First-principles data

Compound	Space group	Method	Remark	net magnetic moment μ [μB/atom]
MnAu8Sc7S16	C2/m	r2SCANh	the magnetic order is undecided	0.12
Pb3TiO6	Cmc2_1	r2SCAN+rVV10	-	0.00
Bi2GeTe4	R-3m	optB88-vdW	-	0.00
Hf2MoSi2	P4/mbm	r²SCAN	-	0.00
LaRu4Ge6	I-42m	r²SCAN	-	0.00
La2Ni2Rh	Immm	r²SCAN	-	0.00
Cu31Ag9	P1	r²SCAN	-	0.00
ordered In0.5GaAl0.5O3	P-1	r²SCAN	-	0.00
ZrGeTe4	Cmc2_1	r2SCAN+rVV10	-	0.00
GeIrSe	P2_1	r²SCAN	-	0.00
Rb2PaF7	C2/c	r²SCAN	-	0.00
HfMo7S16	Cm	r2SCAN+D4	-	0.00
LaCO	C2/m	r2SCAN+rVV10	-	0.00
Ca3AlN3	P6_3/m	r²SCAN	-	0.00
GeS2	I-42d	HSE	-	0.00
BaMg2S3	Immm	r²SCAN	-	0.00